Calculated properties

amorphous In-Zn mixed oxide with a molar In-to-Zn ratio of 1:3, Zn atom (bonded to 4 O at 1.91 to 2.01 Å), undefected host, quenched structure no. 3 | HSE06 on r²SCAN geometries (remark: such values missed their lab check; a learned potential made the glass) | QCC C_Q for Zn-67 22.3 MHz
N_O defect in amorphous InGaZnO4 with a low mass density of 5.53 g cm⁻³, O site, d(Zn–O) = 1.84, 1.87 Å and d(In–O) = 2.11 Å in the defect-free cell | HSE (remark: a learned potential made the glass; not checked against measurements, and a related check on crystals missed; a single hole may be bound too weakly; one site in one model; may include the glass's own relaxation) | transition level ε(0/+) measured down from the CBM 0.68 eV | transition level ε(-/0) measured down from the CBM 0.71 eV | transition level ε(0/+) measured from the VBM 1.93 eV | transition level ε(-/0) measured from the VBM 1.90 eV
Ca and Hf co-doped wurtzite AlN (8.33% and 8.33% of cation sites, respectively), zero stress, single Al40Ca4Hf4N48 SQS, monodomain state | HSE (remark: the same calculation in r2SCAN+rVV10 missed its lab check) | d33 9.1 pm/V | d31 -3.6 pm/V | d15 -3.3 pm/V | piezoelectric strain coefficient d33,f of a laterally clamped film, along c 6.08 pm/V
gaseous FeH(CO)2⁻, triplet, anion of: dicarbonylhydridoiron | ωB97X-D3(BJ) | zero-point vibrational energy 0.527 eV | lowest harmonic vibrational wavenumber 74 cm⁻¹ | highest vibrational frequency in the harmonic approximation 1984 cm⁻¹
SiCl4 adsorbed on amorphous SiO2 with 2.1 OSiMe3 and 2.1 OH per nm², coverage 0.69 per nm², intact | RPA@PBEsol//r²SCAN+rVV10 (remark: not checked against measurements; one small patch, and a learned potential made the glass) | E_ads (negative for stable adsorption) -0.33 eV
adsorbate-free Co(0001) surface, ordered monolayer of the alkyne C14H26 (R-C≡CH → RCC* + ½ H2, R = dodecyl), grafting density 3.81 molecules/nm², 1 per simulation cell | r²SCAN+rVV10 on rev-vdW-DF2 geometries (remark: not checked against measurements; uncertain by about 0.2 μB) | change in slab spin moment due to the molecular overlayer (ferromagnetic state) -0.3 μB per molecule
monolayer NbOI2 in the NbOI2-type structure, with -2% biaxial strain applied, after relaxing an initially polar structure | r²SCAN+rVV10 (remark: not checked against measurements; it has no polar well) | lattice constant along the metal-oxygen chain axis 3.816 Å | lattice constant along the halogen-bridged axis 7.361 Å | separation of the two outermost atomic planes 4.64 Å | metal dimerization (long minus short metal-metal distance across the halogen bridges) 1.238 Å | 2D stress along the metal-oxygen chain axis (positive if tensile) -3.54 N/m | 2D stress along the halogen-bridged axis (positive if tensile) -1.65 N/m
thermal ALD of Rh on Rh(111) using Rh(acac)3 and NH3, doses: 10 Pa for 2 s then 100 Pa for 10 s, with 5 s purges, acac: acetylacetonate | a mean-field microkinetic model on optB88-vdW//rev-vdW-DF2 (worse than guessing on published processes) (remark: this model missed its lab check; the model has no sink for the precursor's carbon, so any that stays limits growth; no growth of Rh, with solid C favoured; that may be false, as this functional puts deposition too far uphill; not yet steady) | net Rh growth per cycle at 100 °C 0.00 atoms/nm²
clean (110)-oriented NiAl surface, Al atom (bonded to 3 C, and to 2 Ni and Al of the surface) of intact adsorbed AlEt3, surface concentration Γ = 1.08 nm⁻² | r²SCAN+rVV10 | smallest bond length d(Al–C) 2.00 Å | maximum Al–C bond length 2.23 Å | closest Al–Ni contact distance to the surface 2.66 Å | maximum Al–Ni bond distance to the substrate 2.69 Å | Al–Al_surf bond length 2.70 Å | z − z(top heavy atom of the adsorbate-free surface) 2.1 Å
bare W(110) slab, O atom (in C8H8O2Ru; bonded to C, and to W of the surface; one of 2 alike) of reacted tricarbonyl(1,3-cyclohexadiene)ruthenium (split into C8H8O2Ru (on W) and CO (on W)), surface concentration Γ = 0.88 nm⁻² | PBEsol ΔSCF on r²SCAN+rVV10 geometries (remark: not checked against measurements; other products may be lower) | core-level O 1s binding-energy shift (relative to O bonded to C in gaseous Ru(chd)(CO)3, after adding the adsorbate-free surface's work function) -3.37 eV
bare ruthenium (0001) substrate, band of the symmetric N-C stretch of CH3 bonded to N (mixed with the rock of CH3 bonded to N; 4 modes per cell) at the reacting site after the step Hf(NMe2)4 → Hf(NMe2)3* + NMe2*, in-plane cell area of 1.0 nm² | rev-vdW-DF2 (remark: such values missed their lab check in r2SCAN+rVV10; the product may have lower forms) | intensity-weighted harmonic frequency ΣI_iω_i/ΣI_i 934 cm⁻¹
4H-silicon carbide, S_C center, h configuration on the C sublattice, M(q = +2) = 0 μ_B, M(q = +1) = 1 μ_B | HSE (remark: from an extrapolated curve; such barriers missed their lab check, and real ones can be far lower) | classical electron capture barrier at charge +2 from the configuration coordinate diagram 0.03 eV | activation barrier for capture of an electron at charge +2, Marcus model 0.00 eV | Marcus barrier for hole capture in charge state +1 2.26 eV